crystal & symmetry & system & functional & remark & result \\
\hline
uncovered (0001) surface of the hexagonal phase of La₂O₃ & - & ordered monolayer of the amine C8H19N (R-NH2 → RNH2*, R = octyl), 2.99 molecules/nm², 2 per cell & BEEF-vdW on rev-vdW-DF2 geometries & this kind of calculation missed its lab check; such changes were mostly too negative & vacuum level shift ΔE_vac on coating, excluding band bending -1.15 eV \\
gas-phase dissociative ionization e⁻ + BMe2(CH2SiMe3) → BMe(CH2SiMe3)⁺ + CH3 + 2 e⁻ & - & - & PBE0-D3(BJ)//ωB97X-D3(BJ) & not checked against measurements & Eth (thermochemical, 0 K) 9.75 eV \\
anatase TiO₂ & I4₁/amd & Y_Ti–Y_Ti complex, charge -1, spin 1/2, about C1 symmetry, nucleus: Y with 6 O at 2.10 to 2.28 Å, part of the defect, 4.64 Å from the atom with the most spin & HSE06 & the isotropic part lacks core polarization & isotropic HFCC of ⁸⁹Y 0.26 MHz; A_dip(⁸⁹Y) (A∥ = A_iso + 2A_dip) -0.02 MHz \\
the reactant complex of the gas-phase ligand exchange RuOF4 + SiH2Cl2 → RuOClF3 + SiH2ClF & - & singlet & ωB97X-D3(BJ) & - & entropy change from the isolated reactants at 298 K and 1 bar -135.7 J/(mol K); net Hirshfeld charge on the first reactant moiety 0.03 e \\
(2×1) Si(100) with one bromine atom chemisorbed on each atom of the surface dimers & - & etch step (*Si)2(*SiBr)SiBr + H2O(g) → (*Si)2(*SiBr)Si(OH) + HBr(g) (H2O replacing Br), 1.18 nm² supercell & rev-vdW-DF2//r2SCAN+rVV10 & not checked against measurements & E_ads of the reactant (negative if bound) -0.26 eV; net energy change from isolated reactants to isolated products 0.16 eV; adsorbed product complex energy with respect to the isolated reactants -0.12 eV; desorption energy E_des of the volatile product 0.28 eV \\
N diffusion along the coincidence interface of Mo(110) with N-terminated TiN(111) & - & 14:13 surface unit cells, twist angle 0.8°, in-plane strain in TiN of 0.2% and -2.7% & r2SCAN & this method missed its lab check; an idealized interface & nitrogen interstitial migration energy in the [1̄11] direction 2.24 eV; nitrogen interstitial migration energy in the [11̄2] direction 2.24 eV \\
BAs (F-43m) with Cd on 3.12% of the B sites (1.1×10²¹ cm⁻³) & - & periodic array of neutral dopants, at the undoped r2SCAN lattice, no spin-orbit coupling & HSE06 on r2SCAN geometries & not checked against measurements; its carriers are neither clearly free nor bound & doping-induced conduction band edge shift (aligned at the host cores) 0.059 eV; remaining spectral weight at the bottom of the conduction band 94 %; atom-projected weight of Cd at the conduction band edge EC 1.9 % \\
amorphous In-Zn oxide (In:Zn = 1:2) & - & In atom (with a share of the trapped electrons; neighbours O at 2.09, 2.19, 2.23 and 2.26 Å; nearest metal Zn at 2.94 Å; 1.9 Å from the defect) at an O vacancy (charge 0; the missing O was bonded to 1 In and 2 Zn; nearest metals Zn at 1.6 Å, Zn at 1.6 Å, In at 1.9 Å, Zn at 3.3 Å and Zn at 3.4 Å) & r2SCAN & a learned potential made the glass & increase in s-electron count within the atomic sphere relative to the same atom without the defect 0.06 \\
hexagonal niobium boride NbB₂ & P6/mmm & Y diffusion by exchange with a vacancy, on the Nb sublattice, in a pair with one Nb vacancy & r2SCAN & this method missed its lab check; the ideal crystal is unstable in this method & Ea for diffusion at constant cv 5.95 eV \\
wurtzite AlN & P63mc & vacancy of Al next to a vacancy of N, net spin 1 μB at charge -1 and 0 μB at charge -2 & HISS & a lower electronic state was found; from an extrapolated curve; such barriers missed their lab check, and real ones can be far lower & hole capture barrier Eb (classical, CCD, initial charge state q = -2) 0.96 eV \\
In-Ga-Zn oxide (amorphous, 2:1:1 metal atomic ratio) & - & O atom (bonded to 2 Ga and 1 Zn; to 1 In, 2 Ga and 1 Zn without the defect; 1.56 Å from the defect) at an O vacancy (charge +2; the missing O was bonded to 1 In, 2 Ga and 1 Zn; nearest metals In at 1.9 Å, Ga at 2.2 Å, Zn at 2.2 Å, Ga at 2.3 Å and Zn at 2.9 Å) & r2SCAN & such values missed their lab check; a learned potential made the glass; the sign means little, as η is near 1 & nuclear quadrupole coupling constant C_Q of ¹⁷O 3.95 MHz; ηQ 0.95 \\
gallium arsenide GaAs & - & point defect Tiᵢ, charge +1, spin 3/2, about Td symmetry, nucleus: Ti with 4 Ga at 2.63 Å and 6 As at 2.85 Å, part of the defect and with the most spin & PBEsol on HSE06 geometries & transition-metal guests' couplings missed their lab check; much of the isotropic part may be the PAW potential's error; the orbital term is left out, and may be large & ⁴⁷Ti Fermi contact term a_iso 14.4 MHz \\